Computed values

Within DFT-r2SCAN, Ta2Pd3Pt4 in C2/m is found to have a DOS(EF) (with SOC) of 0.53 per eV per atom.
Within DFT-r2SCAN, intermetallic Sc4Pd5Pt in C2/m is found to have a DOS(EF) (with SOC) of 0.52 per eV per atom.
Within r2SCAN+rVV10, Sr5Zn2Bi5 in C2/m is found to have a DOS(EF) (with SOC) of 0.29 per eV per atom.
Within DFT-r2SCAN, nickel cobalt telluride (Ni3Co2Te8) in C2/m is found to have a DOS(EF) (with SOC) of 0.50 per eV per atom.
titanium tungsten germanide (Ti2WGe2) in P4/mbm was studied in DFT-r2SCAN, where its DOS(EF) (with SOC) equals 0.27 per eV per atom.
Sc2Pt3Al in R-3m was studied in DFT-r2SCAN, where its DOS(EF) (with SOC) equals 0.48 per eV per atom and its cohesion energy calculated with SO coupling equals 5.72 eV per atom.
Within DFT-r2SCAN, ruthenium zinc antimonide (Ru2ZnSb) in Fm-3m is found to have a DOS(EF) (with SOC) of 0.31 per eV per atom.
Within DFT-r2SCAN, intermetallic ThIrAl in P-62m is found to have a DOS(EF) (with SOC) of 0.52 per eV per atom.
intermetallic PdCuAuIn in F-43m was studied in DFT-r2SCAN, where its DOS(EF) (with SOC) equals 0.32 per eV per atom.
Within DFT-r2SCAN, FeIr5 in Amm2 is found to have a DOS(EF) (with SOC) of 0.93 per eV per atom and a cohesion energy calculated with SO coupling of 6.11 eV per atom.
Within DFT-r2SCAN, neptunium palladium silicide (NpPd2Si2) in I4/mmm is found to have a DOS(EF) (with SOC) of 0.58 per eV per atom.
tantalum vanadium germanide (TaV2Ge6) in C222 was studied in DFT-r2SCAN, where its DOS(EF) (with SOC) equals 0.38 per eV per atom.
intermetallic Ca2IrPdAl4 in Amm2 was studied in DFT-r2SCAN, where its DOS(EF) (with SOC) equals 0.43 per eV per atom.
YCrB4-type YbAlB4 was studied in DFT-r2SCAN, where its DOS(EF) (with SOC) equals 0.46 per eV per atom.
Within DFT-r2SCAN, HfCr2 in Fd-3m is found to have a DOS(EF) (with SOC) of 0.47 per eV per atom and a cohesion energy calculated with SO coupling of 4.25 eV per atom.
intermetallic La2Pd3GaSn4 in P-4m2 was studied in DFT-r2SCAN, where its DOS(EF) (with SOC) equals 0.38 per eV per atom.
intermetallic HfAu9 in C2/m was studied in DFT-r2SCAN, where its DOS(EF) (with SOC) equals 0.35 per eV per atom.
Within DFT-r2SCAN, gadolinium iridium germanide (GdIrGe) in Pnma is found to have a DOS(EF) (with SOC) of 0.39 per eV per atom.
FePd4Pt3 in Pmmn was studied in DFT-r2SCAN, where its DOS(EF) (with SOC) equals 0.87 per eV per atom.
Within DFT-r2SCAN, intermetallic Pt2CuAu in R-3m is found to have a DOS(EF) (with SOC) of 0.46 per eV per atom.
ZrCuAu in I4mm was studied in DFT-r2SCAN, where its DOS(EF) (with SOC) equals 0.33 per eV per atom.
Within DFT-r2SCAN, intermetallic Sc12Ni5Sn in Immm is found to have a DOS(EF) (with SOC) of 0.89 per eV per atom.
Within DFT-r2SCAN, intermetallic Eu4Ir in I41/amd is found to have a DOS(EF) (with SOC) of 1.35 per eV per atom.
Within DFT-r2SCAN, scandium hafnium titanium nitride (Sc3HfTi2N6) in C2/m is found to have a DOS(EF) (with SOC) of 0.31 per eV per atom and a cohesion energy calculated with SO coupling of 6.75 eV per atom.
Within DFT-r2SCAN, intermetallic Ba2Au3InAl4 in P-4m2 is found to have a DOS(EF) (with SOC) of 0.49 per eV per atom.
Within DFT-r2SCAN, Sr2Os3B5 in C2 is found to have a DOS(EF) (with SOC) of 0.34 per eV per atom.
Within DFT-r2SCAN, Mg4Pt15Zn in P4/mmm is found to have a DOS(EF) (with SOC) of 0.97 per eV per atom and a cohesion energy calculated with SO coupling of 4.82 eV per atom.
intermetallic SrPtZn2 in R-3m was studied in DFT-r2SCAN, where its DOS(EF) (with SOC) equals 0.45 per eV per atom.
Within DFT-r2SCAN, intermetallic Sc2MgSn in P4/mmm is found to have a DOS(EF) (with SOC) of 0.56 per eV per atom.
Ag5SbSe5 in C2/m was studied in DFT-r2SCAN, where its DOS(EF) (with SOC) equals 0.37 per eV per atom.
Within r2SCAN+U, cesium neptunium vanadium fluoride (Cs2NpV3F12) in R-3m is found to have a DOS(EF) (with SOC) of 0.32 per eV per atom.
Within r2SCAN+rVV10, Nb2SiTe4 in P2/m is found to have a DOS(EF) (with SOC) of 0.24 per eV per atom.